Formula  Case  Functional  Remark  Result
amorphous phase of La₂Si₂O₇  reaction Si-O + NH3 → Si-NH2 + H-O of one molecule with one Si-O bond, one scissile bond of 1.64 Å chosen for a low-energy product, 4 O around the attacked Si, 1 Si and 2 La around the leaving O at 86° and 165° to the scissile bond  r²SCAN+rVV10  a learned potential made the glass; other bonds change too; rough, as the saddle's unstable mode wasn't resolved  ΔE_ZPE at the TS (vs. free gas + empty glass) 0.12 eV
amorphous In-Ga-Zn oxide (In:Ga:Zn = 1:2:1)  Ga atom (bonded to 4 O; 3.70 Å from the defect) at an O vacancy (charge 0; the missing O was bonded to 1 In and 3 Ga; nearest metals Ga at 1.4 Å, In at 2.0 Å, Ga at 2.3 Å, Ga at 2.6 Å and Ga at 3.5 Å)  LAK on r²SCAN geometries  such values missed their lab check; a learned potential made the glass  C_Q (e²qQ/h) of ⁷¹Ga 9.5 MHz